Calculated properties

We ran DFT (PBEsol) on HfO$_{2}$:Zr (3.2 nm, uncomplexed Zr) on SiO$_{2}$ (1.6 nm) and found that its equivalent SiO₂ thickness is 2.32 nm.